First-principles data

r2SCAN run on tetragonal Zr2Ga2Al (P4/mbm) finished: perceptual lightness L* = 77, color coordinate a* = -1, CIE 1976 b* coordinate = 2, chroma in the CIE L*a*b* colour space = 2
r2SCAN run on rhombohedral AgTi4S8 (R-3m) finished: g(E_F) = 0.48 per eV per atom
r2SCAN+rVV10 run on PdTeBr2 (P-1) finished: hole mass m_h at 31 degrees from [11−1] = 0.56 m₀, hole mass m_h at 13 degrees from [1−10] = 1.7 m₀, hole mass m_h at 7 degrees from [101] = 4.0 m₀
r2SCAN+rVV10 run on orthorhombic Ba4BiSbO (Cmcm) finished: principal component of the electric field gradient at the bismuth site = -8.79 ×10²¹ V/m², η of the EFG at Bi = 0.88, magnitude of the Bi quadrupole coupling constant = 89.7 MHz, maximum bismuth nuclear quadrupole resonance (NQR) frequency = 14.0 MHz, principal component of the electric field gradient at the antimony site = -5.04 ×10²¹ V/m², η of the EFG at Sb = 0.75